crystal	symmetry	case	method	remark	result
WCo2Be	Fm-3m	(110) surface	DFT (r2SCAN)	-	electron work function 4.80 eV
orthorhombic caesium tellurate	Pnma	-	DFT (r2SCAN)	-	formation energy per atom -1.53 eV atom⁻¹
triclinic Zn2Sn3Sb2O13	P-1	-	DFT (r2SCAN)	-	bulk elastic modulus 152 GPa
tetragonal BaMgSi	P4/nmm	neutral Mg vacancy	DFT (r2SCAN)	-	M_tot(with vacancy) − M_tot(pristine) 0.00 Bohr magnetons
trigonal BaTh5P6	P-3m1	face: (0 0 1)	DFT (r2SCAN)	-	γ_(001) for the most stable termination 0.86 J m-2; (001) work function for the energetically most favorable termination 3.00 eV
BeSiN2	P-4m2	start: r²SCAN, carriers: electrons	G0W0 from r2SCAN, with spin-orbit coupling where it matters, at 300 K	-	G0W0 electron density-of-states effective mass 0.56 m_0
orthorhombic KLiSr2(O2)F4	Cmc21	-	r2SCAN+rVV10	-	net magnetic moment μ 0.00 μB per atom
Hf4MnOs2Ir	P4/mmm	-	DFT (r2SCAN)	-	formation energy per atom -0.68 eV atom⁻¹
monoclinic Na6Ag4Mg5Si5O20	Pc	-	r2SCAN+rVV10	-	density 3.79 g/cc
ZnB2O4	C2/c	La on Zn's site	the study of a defect in HSE06 (on r2SCAN's structures)	-	ionisation energy of the La donor (E_CBM − E_D) from HSE06 0.84 eV; acceptor transition level of the defect above the valence band maximum (HSE06) 5.94 eV; distance of the deepest charge transition level from the closer band edge, calculated with HSE06 0.84 eV
orthorhombic CaPtAl (102) surface	Pnma	-	DFT (r2SCAN)	-	E_surf 1.06 J m-2
MgAl2O4	R3m	-	hybrid DFT (HSE06)	-	computed bandgap 5.27 eV
hexagonal calcium monotelluride (10-11) surface	P63/mmc	-	r2SCAN+rVV10	-	E_surf 0.73 J m-2
Mg2ZnN2	I4/mmm	-	DFT (r2SCAN)	-	density 3.99 g/cc; energy relative to the most stable decomposition products 63 meV atom⁻¹; cohesive energy E_c 3.51 eV atom⁻¹
cubic Rh2ZnAl (110) surface	Fm-3m	-	DFT (r2SCAN)	-	E_surf 2.12 J m-2
GdNi3	P3m1	-	DFT (r2SCAN)	-	computed bandgap 0.00 eV
monoclinic Na2ZnNiO4	P2/c	neutral Na vacancy	r2SCAN+U with the RPA's correction	-	RPA-corrected sodium vacancy formation energy 3.81 eV
rhombohedral Fe9Zn	R-3m	-	DFT (r2SCAN)	-	atomic volume 11.9 A^3/atom
L10 PdZn	P4/mmm	-	DFT (r2SCAN)	-	bulk elastic modulus 162 GPa
tetragonal TiAl2Ge	I-4m2	-	DFT (LDA)	-	formation energy per atom -0.41 eV atom⁻¹
orthorhombic La2CdAs2P2	C222	-	DFT (r2SCAN)	-	computed bandgap 0.00 eV
cubic Na6O(PO4)(OH)	P213	-	DFT (r2SCAN)	-	computed bandgap 2.70 eV
monoclinic TlScGeS4	P21	-	hybrid DFT (HSE06)	-	computed bandgap 2.60 eV
monoclinic copper(II) metaborate	P21/c	-	r2SCAN, with faces that a learned potential relaxed and DFT didn't	-	5 nm particle formation energy from slabs optimized with a machine learning potential rather than DFT -1.947 eV atom⁻¹
orthorhombic BaGa2Te2Se2 (011) surface	Cccm	-	DFT (r2SCAN)	on (011), next to Ga and Te	E_a(H2* dissociation, r2SCAN) 1.19 eV; r2SCAN activation energy for H2 dissociation from the gas phase 1.09 eV; r2SCAN dissociative adsorption energy of H2 (adjacent fragments) 0.74 eV; r2SCAN TS energy for H2 dissociation relative to the gas-phase molecule and clean surface 1.09 eV
Ti12NiAl6Si17	Amm2	-	DFT-PBEsol	-	atomic volume 14.2 A^3/atom
orthorhombic Sr3AlN3 (001) surface	Cmce	-	r2SCAN+rVV10	-	E_surf 0.86 J m-2
rhombohedral TaNb4S4 (10-11) surface	R3m	-	DFT (r2SCAN)	on the first side of (10−11), with the saddle 0.45 eV below the gas	r2SCAN activation energy for H2 dissociation from the gas phase 0 eV
triclinic Cu11Au7Si2 (11-1) surface	P1	-	DFT (r2SCAN)	-	E_surf 1.20 J m-2
monoclinic Sr23SiO24 (001) surface	Cm	-	DFT (r2SCAN)	may be polar	E_surf 0.59 J m-2
orthorhombic Ta2Nb2PbSe	Pmma	-	DFT (r2SCAN)	-	formation energy per atom -0.24 eV atom⁻¹
rhombohedral HfRu8Si7	R-3m	-	DFT (r2SCAN)	-	oxygen adsorption energy calculated with the r²SCAN functional -1.10 eV